DFT results

## RaBaFe4O8 in P312
r2SCAN+U results
lead of the best altermagnetic order over the best other: 52.0 meV per magnetic atom
largest altermagnetic splitting: 0.06 eV

## Mn6Fe3Ga in I41md
DFT (r2SCAN) results
lead of the best altermagnetic order over the best other: 100.4 meV per magnetic atom
mean altermagnetic splitting: 0.017 eV
largest altermagnetic splitting: 0.17 eV
spin polarisation of a current along its best direction: 3 %